Relaxed structures from a DFT study of C on O's site next to Ca on Hf's site in HfO2 (P21/c); on the O site with 3 Hf at a mean 2.08 Å

They can include metastable forms, forms that only their symmetry keeps from distorting, and reference structures, such as a clean host or a free molecule. Many lattices were held, and may come from another functional. Learned potentials proposed many of the starting structures, and made any amorphous part.

A supercell with the defect (1 C, 1 Ca, 47 Hf and 95 O atoms, charge -1, net moment 1 μB), relaxed in HSE06:
144
Lattice="-4.2489 10.3633 -5.2169 4.2489 10.3633 5.2169 11.0918 -5.1816 -5.2374" pbc="T T T"
Hf 7.543 5.277 -8.975
O 6.148 6.499 -7.862
O 6.621 3.837 -7.693
O 6.636 9.054 -7.715
O 8.706 6.376 -7.415
O 8.478 0.907 -7.051
O 3.349 6.045 -7.014
O 8.462 11.255 -7.03
Hf 5.062 10.158 -6.766
Hf 5.05 4.968 -6.717
Hf 7.294 2.373 -6.302
Hf 2.182 7.565 -6.295
Hf 7.259 7.621 -6.318
O 9.015 -1.728 -6.033
O 3.9 3.453 -6.007
O 8.953 3.598 -6.026
O -1.18 8.591 -6.036
O 3.91 8.646 -6.021
O 8.983 8.696 -6.027
O 10.836 1.323 -5.376
O 10.846 6.439 -5.38
O 10.738 -4.027 -5.253
O 5.74 1.257 -5.337
O 0.632 6.427 -5.329
O 5.73 6.446 -5.317
O 0.645 11.633 -5.309
O 5.739 11.607 -5.345
O 10.836 11.606 -5.347
O 6.197 3.931 -5.098
O 1.109 9.105 -5.095
O 6.228 9.084 -5.118
O 8.111 6.788 -4.584
O 8.06 1.724 -4.448
O 2.933 6.906 -4.407
O 2.968 12.08 -4.43
O 8.03 12.069 -4.432
Hf 9.791 -2.382 -4.152
Hf 9.763 2.833 -4.168
Hf 9.766 7.981 -4.178
Hf 9.721 13.137 -4.167
Hf 4.636 2.804 -4.119
Hf -0.483 7.991 -4.147
Hf 4.636 7.976 -4.129
Hf -0.38 13.244 -4.055
Hf 4.67 13.176 -4.143
Hf 6.874 0.215 -3.699
Hf 11.981 0.25 -3.72
Hf 1.737 5.38 -3.68
Hf 6.866 5.396 -3.702
Hf 11.985 5.403 -3.721
Hf 1.794 10.59 -3.707
Hf 6.864 10.567 -3.697
Hf 11.973 10.573 -3.708
Hf 6.88 15.77 -3.705
C -2.227 12.127 -3.518
O 8.581 -0.873 -3.418
O 3.464 4.296 -3.38
O 8.567 4.293 -3.402
O 8.562 9.444 -3.416
O -1.683 9.468 -3.413
O 3.496 9.494 -3.411
O 3.509 14.673 -3.405
O 8.602 14.68 -3.415
O 10.411 6.52 -2.76
O 5.31 1.337 -2.722
O 10.407 1.357 -2.749
O 5.323 6.528 -2.722
O 0.191 6.558 -2.726
O 0.296 11.695 -2.704
O 5.318 11.695 -2.737
O 10.399 11.695 -2.735
O 5.314 16.879 -2.728
O 0.588 3.946 -2.591
O 5.812 -1.338 -2.508
O 5.789 3.852 -2.503
O 10.888 3.856 -2.53
O 5.797 9.032 -2.501
O 10.882 9.029 -2.511
O 0.672 9.053 -2.498
O 0.693 14.228 -2.48
O 5.809 14.202 -2.508
O 7.642 6.095 -1.856
O 2.505 0.734 -1.786
O 7.618 0.888 -1.827
O 2.492 6.036 -1.79
O 12.706 6.045 -1.83
O 2.548 11.243 -1.804
O 7.622 11.232 -1.827
O 2.525 16.405 -1.808
Hf -0.834 10.14 -1.575
Hf 4.207 -0.208 -1.532
Hf 4.221 4.946 -1.49
Hf -0.901 4.969 -1.527
Hf 9.333 4.972 -1.547
Hf 9.329 10.137 -1.536
Hf 4.239 10.153 -1.514
Hf 4.242 15.32 -1.525
Hf -0.911 15.354 -1.525
Ca 1.308 2.435 -1.066
Hf 6.439 2.397 -1.079
Hf 11.535 2.387 -1.111
Hf 1.338 7.557 -1.093
Hf 6.439 7.565 -1.085
Hf 11.559 7.559 -1.1
Hf 1.357 12.735 -1.074
Hf 6.436 12.729 -1.083
Hf 1.333 17.902 -1.096
O 8.186 3.462 -0.814
O 13.242 3.466 -0.817
O 3.054 8.649 -0.811
O 8.16 8.646 -0.808
O 3.054 13.835 -0.791
O 3.202 3.469 -0.664
O 9.992 6.435 -0.134
O 4.872 6.455 -0.106
O 4.886 11.629 -0.132
O 10.481 3.93 0.1
O 5.524 3.981 0.111
O 0.231 9.127 0.085
O 5.36 9.109 0.116
O 10.47 9.113 0.095
O 0.22 14.276 0.112
O 5.374 14.28 0.09
O 0.219 19.385 0.072
O 0.139 4.034 0.168
O 2.051 6.937 0.796
O 7.209 6.896 0.78
O 12.28 6.92 0.803
O 2.056 12.084 0.798
O 7.183 12.078 0.809
O 2.065 17.241 0.789
Hf 3.791 7.995 1.082
Hf 8.92 7.994 1.076
Hf 3.796 13.17 1.105
Hf 6.046 5.418 1.524
Hf 6.014 10.583 1.576
O 2.666 4.441 1.793
O 2.581 9.473 1.801
O 7.752 9.474 1.783
O 2.536 14.638 1.824
O 4.359 11.631 2.421
O 4.46 6.524 2.502
O 4.91 9.008 2.712
Hf 3.355 10.165 3.67
